Simulation summary

ordered Nb₀.₅Ta₀.₅C (R3m)
functional: DFT-PBEsol
DOS near EF (about ±0.2 eV): 0.428 states/eV per atom
⟨vF⟩: 5.414 10⁵ m/s
polarization-averaged intraband plasma energy: 5.463 eV
in-plane Drude plasma frequency: 5.452 eV
Drude plasma energy ħω_p along the c axis: 5.484 eV
product of resistivity and electron mean free path, averaged over directions: 10.62 10⁻¹⁶ Ω m²